Calculated properties

rutile (TiO$_2$), interstitial H by DD-RSH-CAM (remark: not checked against measurements) => ZPL energy for hole capture by the 0 charge state 3.40 eV, relaxation energy for hole capture in charge state 0 0.94 eV, average phonon energy ⟨ħω⟩ for hole trapping at a defect of charge 0 83 meV, lower limit of the Huang-Rhys parameter for hole capture at q = 0 11.4, classical hole capture barrier (q = 0) 1.61 eV, vertical emission energy for radiative hole capture by the 0 state 2.46 eV
3C-SiC, substitutional Ge on the C site by HSE06 => zero-phonon line for electron capture in charge state +1 1.79 eV, Franck–Condon shift for electron capture at charge +1 0.37 eV, average phonon energy for electron capture in charge state +1 85 meV, lower-bound estimate of the Huang–Rhys parameter S for electron trapping in charge state +1 4.3, classical NMP barrier (e⁻ capture, initial charge state +1) 1.40 eV, vertical emission energy for radiative electron capture by the +1 state 1.43 eV
GeAsSe (Pnna), interstitial Co by r²SCAN+rVV10 with HSE06 band edges (remark: a lower state may be missing; a charge may not be stable) => ZPL energy for hole capture by the 0 charge state 1.62 eV, relaxation energy for hole capture in charge state 0 0.98 eV, PL FWHM (300 K, hole capture, initial charge 0) 0.53 eV
wurtzite ZnO, interstitial Co by DD-RSH-CAM (remark: a lower state may be missing; this method missed its lab check on levels) => zero-phonon line for electron capture in charge state +3 3.36 eV, Franck–Condon shift for electron capture at charge +3 1.20 eV, average phonon energy for electron capture in charge state +3 71 meV, classical NMP barrier (e⁻ capture, initial charge state +3) 0.97 eV, vertical emission energy for radiative electron capture by the +3 state 2.15 eV, 300 K emission peak width (FWHM) for capture of a CBM electron by the +3 charge state 0.73 eV
cubic BAs, substitutional Mo on the B site by r²SCAN with HSE06 band edges => zero-phonon line for electron capture in charge state +1 1.15 eV, Franck–Condon shift for electron capture at charge +1 0.10 eV, average phonon energy for electron capture in charge state +1 50 meV, lower-bound estimate of the Huang–Rhys parameter S for electron trapping in charge state +1 2.0, classical NMP barrier (e⁻ capture, initial charge state +1) 2.84 eV, 300 K emission peak width (FWHM) for capture of a CBM electron by the +1 charge state 0.19 eV
corundum-type Ga$_2$O$_3$, substitutional Y on the Ga site by r²SCAN with HSE06 band edges + a polaron self-interaction correction => zero-phonon line for electron capture in charge state +1 3.81 eV, Franck–Condon shift for electron capture at charge +1 1.34 eV, average phonon energy for electron capture in charge state +1 54 meV, lower-bound estimate of the Huang–Rhys parameter S for electron trapping in charge state +1 24.6, classical NMP barrier (e⁻ capture, initial charge state +1) 1.14 eV, 300 K emission peak width (FWHM) for capture of a CBM electron by the +1 charge state 0.72 eV
3R-MoS2 (R3m), interstitial P by r²SCAN+rVV10 with HSE06 band edges (remark: a lower state may be missing) => zero-phonon line for electron capture in charge state 0 1.20 eV, Franck–Condon shift for electron capture at charge 0 0.15 eV, average phonon energy for electron capture in charge state 0 37 meV, lower-bound estimate of the Huang–Rhys parameter S for electron trapping in charge state 0 4.1, classical NMP barrier (e⁻ capture, initial charge state 0) 1.86 eV, 300 K emission peak width (FWHM) for capture of a CBM electron by the 0 charge state 0.22 eV
2H-WS$_2$ (P6$_3$/mmc), substitutional Bi on the S site by r²SCAN+rVV10 with HSE06 band edges (remark: this method missed its lab check on levels) => zero-phonon line for electron capture in charge state 0 1.28 eV, Franck–Condon shift for electron capture at charge 0 0.08 eV, 300 K emission peak width (FWHM) for capture of a CBM electron by the 0 charge state 0.15 eV
c-BN, substitutional Mo on the B site by r²SCAN with HSE06 band edges => ZPL energy for hole capture by the 0 charge state 4.02 eV, relaxation energy for hole capture in charge state 0 0.49 eV, average phonon energy ⟨ħω⟩ for hole trapping at a defect of charge 0 110 meV, lower limit of the Huang-Rhys parameter for hole capture at q = 0 4.4, classical hole capture barrier (q = 0) 6.39 eV, PL FWHM (300 K, hole capture, initial charge 0) 0.55 eV
zinc-blende ZnTe, substitutional Ni on the Zn site by HSE06 (remark: this method missed its lab check on levels) => zero-phonon line for electron capture in charge state 0 1.33 eV, Franck–Condon shift for electron capture at charge 0 0.17 eV, average phonon energy for electron capture in charge state 0 19 meV, lower-bound estimate of the Huang–Rhys parameter S for electron trapping in charge state 0 9.1, classical NMP barrier (e⁻ capture, initial charge state 0) 1.99 eV, vertical emission energy for radiative electron capture by the 0 state 1.16 eV
1T-HfS$_2$, interstitial Ta by HSE06 (remark: a lower state may be missing; a less sure level; this method missed its lab check on levels) => ZPL energy for hole capture by the +2 charge state 1.11 eV
zinc-blende InP, interstitial Mo by DD-RSH-CAM (remark: a lower state may be missing; this method missed its lab check on levels) => zero-phonon line for electron capture in charge state +2 0.95 eV, Franck–Condon shift for electron capture at charge +2 0.22 eV, average phonon energy for electron capture in charge state +2 32 meV, lower-bound estimate of the Huang–Rhys parameter S for electron trapping in charge state +2 7.0, classical NMP barrier (e⁻ capture, initial charge state +2) 0.59 eV, vertical emission energy for radiative electron capture by the +2 state 0.73 eV
MgO (Fm-3m), interstitial Pd by HSE06 (remark: a lower state may be missing; this method missed its lab check on levels) => zero-phonon line for electron capture in charge state +1 3.51 eV, Franck–Condon shift for electron capture at charge +1 1.27 eV, average phonon energy for electron capture in charge state +1 69 meV, lower-bound estimate of the Huang–Rhys parameter S for electron trapping in charge state +1 18.3, classical NMP barrier (e⁻ capture, initial charge state +1) 0.99 eV, vertical emission energy for radiative electron capture by the +1 state 2.24 eV
wurtzite AlN, substitutional Mo on the Al site by HSE06 => ZPL energy for hole capture by the 0 charge state 3.76 eV, relaxation energy for hole capture in charge state 0 0.75 eV, average phonon energy ⟨ħω⟩ for hole trapping at a defect of charge 0 88 meV, lower limit of the Huang-Rhys parameter for hole capture at q = 0 8.5, classical hole capture barrier (q = 0) 3.01 eV, vertical emission energy for radiative hole capture by the 0 state 3.01 eV
β-Si$_3$N$_4$, interstitial Ag by HSE06 (remark: a lower state may be missing; a charge may not be stable; this method missed its lab check on levels) => ZPL energy for hole capture by the 0 charge state 4.49 eV, relaxation energy for hole capture in charge state 0 0.84 eV, average phonon energy ⟨ħω⟩ for hole trapping at a defect of charge 0 77 meV, lower limit of the Huang-Rhys parameter for hole capture at q = 0 10.9, classical hole capture barrier (q = 0) 3.99 eV, vertical emission energy for radiative hole capture by the 0 state 3.66 eV
ordered Ga$_{0.125}$Al$_{0.875}$N (Cm), interstitial O, ordered alloy by r²SCAN with HSE06 band edges (remark: a lower state may be missing) => zero-phonon line for electron capture in charge state +1 4.11 eV, Franck–Condon shift for electron capture at charge +1 1.35 eV, average phonon energy for electron capture in charge state +1 78 meV, classical NMP barrier (e⁻ capture, initial charge state +1) 1.41 eV, 300 K emission peak width (FWHM) for capture of a CBM electron by the +1 charge state 0.80 eV